Calculated properties

Within a mean-field microkinetic model on rev-vdW-DF2 (worse than guessing on published processes), thermal TiSi2 ALD on Si-terminated C49-TiSi2(021) (a < c < b) using Ti(C6H6)2/SiH4 cycles (doses: 10 Pa for 2 s then 100 Pa for 10 s, with 5 s purges) (remark: this model missed its lab check; growth from the precursor alone may be false; the model has no sink for the precursor's carbon, so any that stays limits growth; no growth of TiSi2, with solid SiC favoured; that may be false, as this functional puts deposition too far uphill) is found to have a net Si growth per cycle (400 °C) of 0.00 atoms/nm² and a net Ti growth per cycle (400 °C) of 0.00 atoms/nm².